Within r²SCAN+rVV10, (cyclopentadienyl)tris(dimethylamido)hafnium adsorbed on a full inhibitor layer of diethyl sulfide (bound by Et2S → C2H5S* + C2H5*; 2.5 per nm²), less one molecule per cell, on clean (0001) surface of ruthenium (surface cell area 1.57 nm²) is found to have a shortest distance from the molecule's C to the surface's Ru of 2.19 Å, a Hf height of the precursor above the pristine layer's top heavy atom of 0.3 Å and an adsorbate net charge from Bader analysis of -0.25 e.